{"formula": "orthorhombic K3ErSi3O8(OH)2", "sg": "Pnma, No. 62", "case": "Er antisite on the K site (Er(K)), Wyckoff 4c, x = 0.13, y = 0.25, z = 0.08", "xc": "HSE06", "remark": "further charges may be stable; 4f levels left out", "ε(2+/1+) − Ev [eV]": 5.35, "Ec − ε(2+/1+) [eV]": 1.19, "ε(1+/0) − Ev [eV]": 6.22, "Ec − ε(1+/0) [eV]": 0.31}
{"formula": "4H-SiC", "sg": "P63mc", "case": "B on Si's site next to Mg on Si's site", "xc": "r²SCAN", "remark": "B_Si–Mg_Si can rearrange into a lower defect", "ε(1+/0) − Ev [eV]": -0.05, "ε(0/1−) − Ev [eV]": 0.37, "ε(1−/2−) − Ev [eV]": 0.77, "ε(2−/3−) − Ev [eV]": 1.75}
{"formula": "monoclinic Tl2HfSe3", "sg": "P2_1/m, No. 11", "case": "H interstitial (H(i))", "xc": "r²SCAN+rVV10 with HSE06 band edges", "ε(1+/1−) − Ev [eV]": 0.43, "Ec − ε(1+/1−) [eV]": 0.59}
{"formula": "cubic yttrium gallium garnet", "sg": "Ia-3d, No. 230", "case": "vacant O site (Va(O))", "xc": "r²SCAN with HSE06 band edges", "remark": "further charges may be stable", "ε(2+/1+) − Ev [eV]": 2.80, "Ec − ε(2+/1+) [eV]": 2.55, "ε(1+/0) − Ev [eV]": 3.02, "Ec − ε(1+/0) [eV]": 2.33}